Calculations on Sc3ZrPd4 in R-3m with DFT (r2SCAN) yield a DOS at EF of 0.72 per eV per atom.

Calculations on PdAu2Bi in F-43m with DFT (r2SCAN) yield an imaginary part of the interband dielectric function at 3 eV of 12 and an imaginary part of the interband dielectric function at 5 eV of 6.9.